Calculated properties

crystal; case; method; remark; in-plane normal stress of the equally strained bulk along the 4.86 Å lattice vector (positive in tension) [GPa]; σyy of the identically strained bulk (in-plane y ⊥ 4.86 Å lattice vector, tensile > 0) [GPa]; absolute off-diagonal in-plane stress σxy of the equally strained bulk crystal (x ∥ 4.86 Å lattice vector) [GPa]; surface stress along the 4.86 Å cell edge (tensile positive) [N/m]; surface stress f⊥ (perpendicular to the 4.86 Å cell edge, positive for tension) [N/m]; magnitude of the shear component of the surface stress along the 4.86 Å axis [N/m]
freestanding HfO2 membrane with (001) faces and 6 cation layers, derived from the polar oIII polymorph (Pca2_1); polar axis ∥ c, biaxial strain ε = -3%, 1 × (OH⁻ on the +P face, H⁺ on the −P face) added per 25 Å² surface cell; r²SCAN+rVV10; not checked against measurements; -16.14; -17.71; 0.03; 3.66; 0.57; 2.01